Computed values

| crystal | symmetry | system | method | remark | result |
|---|---|---|---|---|---|
| zincblende GaP | #216 | Be substitutional on Ga (Be$_{\mathrm{Ga}}$), charge state -1 | r²SCAN | such values missed their lab check, which had only other elements; one k-point can split like atoms by about 0.3 eV | initial-state P 2p BE shift vs. the perfect crystal (avg. of 4 atoms, 2.2 Å from defect center) -0.61 eV; initial-state Ga 2p BE shift vs. the perfect crystal (avg. of 12 atoms, 3.8 Å from defect center) -0.32 eV |
| zinc-blende InP | F-43m | Sn on In's site next to a vacancy of P, charge 0 | r²SCAN | such values missed their lab check, which had only other elements; one k-point can split like atoms by about 0.3 eV | mean P 2p BE shift vs. defect-free bulk in the initial-state approximation (2 atoms 4.3 Å from the defect centre, higher-valued of 2 groups at this distance) 0.23 eV; initial-state In 3d BE shift vs. the perfect crystal (avg. of 2 atoms, 4.3 Å from defect center) 0.01 eV; initial-state In 3d BE shift vs. the perfect crystal (avg. of 2 atoms, 4.4 Å from defect center) 0.05 eV; P 2p E$_B$(defective) − E$_B$(pristine) in the initial-state picture for an atom 5.1 Å from the defect centre 0.21 eV; P 2p E$_B$(defective) − E$_B$(pristine) in the initial-state picture for an atom 5.2 Å from the defect centre -0.15 eV; In 3d E$_B$(defective) − E$_B$(pristine) in the initial-state picture for an atom 5.3 Å from the defect centre -0.15 eV |